We ran r2SCAN ΔSCF on r2SCAN+rVV10 geometries on a C atom (in a molecule with no bond to the surface; bonded to 3 H and Si; one of 3 alike) of intact adsorbed SiMe3(OEt) on amorphous SiO2 with 4.1 OH per nm² (coverage 0.69 per nm²) (remark: not checked against measurements; one small patch, and a learned potential made the glass; the surface is metastable, as it has a lower form) and found that its core-level C 1s binding-energy shift (relative to C bonded to 3 H and Si in gaseous SiMe3(OEt)) is -0.30 eV.